| formula | symmetry | theory | heat of formation [eV/atom] |
|---|---|---|---|
| Hf₃Ba₈Sb₄O₂₄ | I4/mmm | r2SCAN | -2.87 |